SnPtS2Se2 in Pm, Sb-on-Sn substitution, 1-in-4 replacement
functional: PET-MAD-S 1.6 (machine-learned potential)
remark: doubtful: it includes the strain energy of another functional's geometry
substitutional energy: 1.0 eV

Bi2Te3 in R-3m, 2D sheet, 1L nanosheet
functional: PBE+D3(BJ)
electron band mass: 0.09 mₑ

Ga2PAs in Pmc21, (110) surface, 10.3 Å film
functional: HSE06@PBE
VBM depth below vacuum: 5.5 eV

B2 NiMn in Pm-3m
functional: vdW-DF2
near-Fermi-level density of states (DOS, window half-width ≈ 0.2 eV): 0.750 states/eV per atom
spin polarization ratio near the Fermi energy: -69.81 %
maximum spin magnetic moment on a single atom: 3.526 Bohr magnetons

CuPt-ordered InGaP2 in R3m, (11-20) surface, 8.0 Å film
functional: HSE06@PBE
calculated E_gap: 2.0 eV
experimental value: bulk Ga0.5In0.5P (CuPt-ordered, R3m): band gap = 1.85 eV (298 K, ordered alloy, smallest gap observed)

GaAl2Sb3 in P3m1, neutral Sb-on-Ga antisite, 24-atom supercell, referenced to the pure elements
functional: PET-OMat-S (machine-learned potential)
formation energy: 1.5 eV

CoCu3 in C2/c, (001)-oriented surface, slab thickness = 7.0 Å
functional: DFT (r2SCAN)
calculated E_gap: 0.0 eV

IrNi2Cu2Al5 in Cm
functional: DFT-PBE
volume per atom: 14 Å³ per atom